Calculated properties

## W in place of one Mo atom 2.4 Å below the Si-terminated hexagonal MoSi2(10-11) surface
RPBE on rescaled rev-vdW-DF2 geometries results
remark: the same calculation in rev-vdW-DF2 missed its lab check on pure metals
substitution energy (W taken from solid W, Mo returned to solid Mo): 0.53 eV
segregation energy (from the like site 4.6 Å deep, negative if this site is favored): 0.03 eV

## bare Cu(111), ordered monolayer of the alkyne C14H26 (R-C≡CH → RCC* + ½ H2, R = dodecyl), 3.64 molecules per nm², 1 per cell
r²SCAN+rVV10 on rev-vdW-DF2 geometries results
remark: this kind of calculation missed its lab check; such changes were mostly too negative
change in work function on coating: -1.81 eV

## tetragonal copper dialuminide(100) slab (I4/mcm), outer planes as cut: Al2/Cu2/Al2/Al2 at depths of 0.0/1.0/1.9/3.0 Å, axes: 6.0 × 6.0 × 4.9 Å
r²SCAN+rVV10//rev-vdW-DF2 results
remark: not checked against measurements; in this method the crystal is unstable against its neighbouring phases
surface energy: 1.65 J/m2

## amorphous InGaZnO4 of low density (5.24 g/cm³), In atom (with a share of the trapped electrons; neighbours O at 2.13, 2.15 and 2.17 Å; nearest metal Zn at 2.71 Å; 2.02 Å from the defect) at an O vacancy holding one H (charge -1; as H on metal; the missing O was bonded to 2 In, 1 Ga and 1 Zn; nearest metals Zn at 1.8 Å, Ga at 1.9 Å, In at 2.0 Å, In at 2.6 Å and In at 3.8 Å)
r²SCAN ΔSCF results
remark: not checked against measurements; a learned potential made the glass; it may ionize in a larger cell; metals trap two of the electrons, and in HSE06 such forms are almost never as stable as charge +1; without the cell's charged background, about 0.2 eV higher per unit of positive charge
core-level In 3d binding-energy shift (relative to its element's mean in the defect-free film): -0.75 eV

## In2O3 (Ia-3) doped with niobium to 9.5×10²⁰ cm⁻³ (3.12% of the indium sites), periodic array of neutral dopants, site beside 6 O, at the undoped r2SCAN lattice, site symmetry 2
r2SCAN results
remark: not checked against measurements; another form is close in energy, and other methods may prefer it
change from spin-orbit coupling in the Fermi level's depth in the band (undoped host with as many electrons in rigid bands): -0.002 eV

## aqueous reaction of the OH⁻ ion with Ti(OH)3–OSi(OH)3 (a molecular model of titanium silicate) to cleave the Ti–O linkage, hydrolysis reaction, 3 additional explicit waters, etchant concentration 1 mol/L
ωB97M-V/SMD//B3LYP-D4 results
remark: this method missed its lab check; the vibrations don't confirm a saddle; the metal has fewer neighbors than in many solids, so may react far more easily than its film; the metal may hold too few waters; ωB97M-V's barriers on metals are below measured ones; forms with a further bridge, which can be much lower, were left out
gas-phase electronic part of the Gibbs energy barrier at 25 °C: 53.1 kJ/mol
continuum solvation part of the Gibbs energy barrier at 25 °C: -16.3 kJ/mol
zero-point part of the Gibbs energy barrier at 25 °C: 0.0 kJ/mol
thermal enthalpy part of the Gibbs energy barrier at 25 °C: -3.7 kJ/mol
entropic (-TΔS) part of the Gibbs energy barrier at 25 °C: 8.1 kJ/mol

## gaseous MoF5(NCO)⁺, doublet, cation of: pentafluoro(isocyanato)molybdenum
ωB97X-D3(BJ) results
Hirshfeld charge on the Mo atom: 1.25 e
least positive Hirshfeld charge on one F atom: -0.12 e
most positive Hirshfeld charge on one F atom: -0.07 e
Hirshfeld charge on the isocyanato ligand: 0.30 e
Hirshfeld spin population on the Mo atom: 0.01
Hirshfeld spin population on each F atom: 0.00

## silicon-I, nickel–zinc complex (Ni_i–Zn_Si), μ_tot(q = 0) = 2 μB, μ_tot(q = -1) = 1 μB
r2SCAN results
remark: the spin is unsure; such values missed their lab check
emission width at 0 K (electron capture at charge 0): 0.08 eV
emission width at 0 K (hole capture at charge -1): 0.09 eV

## orthorhombic ZrAl intermetallic (Cmcm), aluminum self-interstitial (Al_i)
r²SCAN + defect scattering theory results
remark: not checked against measurements; another form has nearly the same energy
residual resistivity in the dilute limit (averaged over directions): 27.6 μΩ cm per at.%
residual resistivity in the dilute limit (along a): 14.1 μΩ cm per at.%
residual resistivity in the dilute limit (along b): 36.7 μΩ cm per at.%
residual resistivity in the dilute limit (along c): 32.1 μΩ cm per at.%

## amorphous In-Ga-Zn oxide (In:Ga:Zn = 4:2:3), O atom (bonded to 2 In and 1 Zn; 2.84 Å from the defect) at an O vacancy (charge 0; the missing O was bonded to 2 In and 2 Zn; nearest metals In at 1.7 Å, In at 2.2 Å, Zn at 2.2 Å, Zn at 2.6 Å and In at 3.4 Å)
HSE06 on r²SCAN geometries results
remark: such values missed their lab check; a learned potential made the glass
quadrupole coupling C_Q of ¹⁷O: 6.35 MHz

## two-atom system of uncharged Al and Ti in free space, lowest state found, referenced to the free atoms
scalar-relativistic Hartree-Fock results
remark: not checked against measurements
interaction energy (1 Å apart): 73.56 eV
interaction energy (1.1 Å apart): 48.65 eV
interaction energy (1.2 Å apart): 32.96 eV
interaction energy (1.3 Å apart): 22.62 eV
interaction energy (1.4 Å apart): 15.97 eV
interaction energy (1.5 Å apart): 11.64 eV

## gas-phase DEA reaction RuO2Br + e⁻ → RuOBr⁻ + O
PBE0-D3(BJ)//ωB97X-D3(BJ) results
remark: not checked against measurements
thermochemical threshold energy at 0 K: 2.24 eV